Computed values

epsilon-Ti2N (space group P42/mnm), (100) single crystal, transport along [001], fully diffuse surface scattering (p = 0)
functional: r2SCAN + a Boltzmann size-effect model
remark: not checked against measurements; its bulk resistivity comes from a calculation that missed its lab check
electrical resistivity at T = 295 K for a square cross-section interconnect line with 5 nm width: 21.9 uOhm cm
electrical resistivity at T = 295 K for a square cross-section interconnect line with 10 nm width: 17.3 uOhm cm
electrical resistivity at T = 295 K for a square cross-section interconnect line with 20 nm width: 15.0 uOhm cm

CaNi2P2 (space group I4/mmm), (001) single crystal, transport along [100], fully diffuse surface scattering (p = 0)
functional: r2SCAN + a Boltzmann size-effect model
remark: not checked against measurements; its bulk resistivity comes from a calculation that missed its lab check
electrical resistivity at T = 295 K for a square cross-section interconnect line with 5 nm width: 48.4 uOhm cm
electrical resistivity at T = 295 K for a square cross-section interconnect line with 10 nm width: 33.2 uOhm cm
electrical resistivity at T = 295 K for a square cross-section interconnect line with 20 nm width: 25.4 uOhm cm

Ti3B4 (space group Immm), (011) surface orientation, in-plane transport direction orthogonal to [100], no grain boundaries, purely diffuse surface scattering
functional: r2SCAN + a Boltzmann size-effect model
remark: not checked against measurements; its bulk resistivity comes from a calculation that missed its lab check
electrical resistivity at T = 295 K for a square cross-section interconnect line with 5 nm width: 68.2 uOhm cm
electrical resistivity at T = 295 K for a square cross-section interconnect line with 10 nm width: 43.7 uOhm cm
electrical resistivity at T = 295 K for a square cross-section interconnect line with 20 nm width: 31.0 uOhm cm

alpha-MoSi2 (space group I4/mmm), orientation-averaged, single crystal, diffuse surface scattering (p = 0)
functional: r2SCAN + a Boltzmann size-effect model
remark: not checked against measurements; its bulk resistivity comes from a calculation that missed its lab check
electrical resistivity at T = 295 K for a square cross-section interconnect line with 5 nm width: 139 uOhm cm
electrical resistivity at T = 295 K for a square cross-section interconnect line with 10 nm width: 77.7 uOhm cm
electrical resistivity at T = 295 K for a square cross-section interconnect line with 20 nm width: 46.5 uOhm cm
electrical resistivity at T = 295 K for a square cross-section interconnect line with 50 nm width: 27.7 uOhm cm

Pt2CuIn (space group P4/mmm), (100) single crystal, transport along [001], fully diffuse surface scattering (p = 0)
functional: r2SCAN + a Boltzmann size-effect model
remark: not checked against measurements; its bulk resistivity comes from a calculation that missed its lab check
electrical resistivity at T = 295 K for a square cross-section interconnect line with 5 nm width: 23.2 uOhm cm
electrical resistivity at T = 295 K for a square cross-section interconnect line with 10 nm width: 14.4 uOhm cm
electrical resistivity at T = 295 K for a square cross-section interconnect line with 20 nm width: 9.82 uOhm cm

Hf2PbC (space group P63/mmc), (10-10) surface orientation, in-plane transport direction orthogonal to [-12-10], no grain boundaries, purely diffuse surface scattering
functional: r2SCAN + a Boltzmann size-effect model
remark: not checked against measurements; its bulk resistivity comes from a calculation that missed its lab check
electrical resistivity at T = 295 K for a square cross-section interconnect line with 5 nm width: 129 uOhm cm
electrical resistivity at T = 295 K for a square cross-section interconnect line with 10 nm width: 91.0 uOhm cm
electrical resistivity at T = 295 K for a square cross-section interconnect line with 20 nm width: 71.2 uOhm cm

LuOs2 (space group P63/mmc), (11-20) surface orientation, in-plane transport direction orthogonal to [0001], no grain boundaries, purely diffuse surface scattering
functional: r2SCAN + a Boltzmann size-effect model
remark: not checked against measurements; its bulk resistivity comes from a calculation that missed its lab check; the mean free path is too short for Boltzmann transport to be reliable
electrical resistivity at T = 295 K for a square cross-section interconnect line with 5 nm width: 147 uOhm cm
electrical resistivity at T = 295 K for a square cross-section interconnect line with 10 nm width: 131 uOhm cm
electrical resistivity at T = 295 K for a square cross-section interconnect line with 20 nm width: 124 uOhm cm

Ru2B3 (space group P63/mmc), orientation-averaged, single crystal, diffuse surface scattering (p = 0)
functional: r2SCAN + a Boltzmann size-effect model
remark: not checked against measurements; its bulk resistivity comes from a calculation that missed its lab check
electrical resistivity at T = 295 K for a square cross-section interconnect line with 5 nm width: 37.9 uOhm cm
electrical resistivity at T = 295 K for a square cross-section interconnect line with 10 nm width: 21.7 uOhm cm
electrical resistivity at T = 295 K for a square cross-section interconnect line with 20 nm width: 13.5 uOhm cm
electrical resistivity at T = 295 K for a square cross-section interconnect line with 50 nm width: 8.53 uOhm cm

MgNiGe (space group Pnma), orientation-averaged, single crystal, diffuse surface scattering (p = 0)
functional: PBEsol + a Boltzmann size-effect model
remark: not checked against measurements; its bulk resistivity comes from a calculation that missed its lab check
electrical resistivity at T = 295 K for a square cross-section interconnect line with 5 nm width: 52.0 uOhm cm
electrical resistivity at T = 295 K for a square cross-section interconnect line with 10 nm width: 35.6 uOhm cm
electrical resistivity at T = 295 K for a square cross-section interconnect line with 20 nm width: 27.2 uOhm cm
electrical resistivity at T = 295 K for a square cross-section interconnect line with 50 nm width: 22.2 uOhm cm

LuPdAl (space group P-62m), (11-20) top surface, current along [0001], single crystal with fully diffuse surfaces
functional: PBEsol + a Boltzmann size-effect model
remark: not checked against measurements; its bulk resistivity comes from a calculation that missed its lab check; the lattice has imaginary phonons at 295 K in one or more functionals
electrical resistivity at T = 295 K for a square cross-section interconnect line with 5 nm width: 22.3 uOhm cm
electrical resistivity at T = 295 K for a square cross-section interconnect line with 10 nm width: 19.5 uOhm cm
electrical resistivity at T = 295 K for a square cross-section interconnect line with 20 nm width: 18.1 uOhm cm

MgZn2-type Cu2Cd, orientation-averaged, single crystal, diffuse surface scattering (p = 0)
functional: RPBE + a Boltzmann size-effect model
remark: not checked against measurements; its bulk resistivity comes from a calculation that missed its lab check
electrical resistivity at T = 295 K for a square cross-section interconnect line with 5 nm width: 26.7 uOhm cm
electrical resistivity at T = 295 K for a square cross-section interconnect line with 10 nm width: 17.0 uOhm cm
electrical resistivity at T = 295 K for a square cross-section interconnect line with 20 nm width: 12.0 uOhm cm
electrical resistivity at T = 295 K for a square cross-section interconnect line with 50 nm width: 9.06 uOhm cm

rock-salt YS (space group Fm-3m), averaged over orientations, single crystal with fully diffuse surfaces
functional: r2SCAN + a Boltzmann size-effect model
remark: not checked against measurements; its bulk resistivity comes from a calculation that missed its lab check
electrical resistivity at T = 295 K for a square cross-section interconnect line with 5 nm width: 42.9 uOhm cm
electrical resistivity at T = 295 K for a square cross-section interconnect line with 10 nm width: 32.7 uOhm cm
electrical resistivity at T = 295 K for a square cross-section interconnect line with 20 nm width: 27.9 uOhm cm
electrical resistivity at T = 295 K for a square cross-section interconnect line with 50 nm width: 25.3 uOhm cm